Computed values

We ran LAK ΔSCF on r²SCAN geometries on an In atom (with a share of the trapped electrons; neighbours O at 2.22, 2.23 and 2.26 Å; H at 1.82 Å; nearest metal In at 2.84 Å; 1.82 Å from the defect) at an O vacancy holding one H (charge -1; as H on metal; the missing O was bonded to 4 In; nearest metals In at 1.9 Å, In at 2.0 Å, In at 2.5 Å, In at 2.7 Å and Ga at 3.6 Å) in amorphous InGaZnO4 of low density (5.53 g/cm³) (remark: not checked against measurements; a learned potential made the glass; metals trap two of the electrons, and in HSE06 such forms are almost never as stable as charge +1; includes a lasting rearrangement of the glass; without the cell's charged background, about 0.2 eV higher per unit of positive charge) and found that its core-electron binding energy shift ΔCEBE of In 3d from the In mean in the defect-free film is -0.27 eV.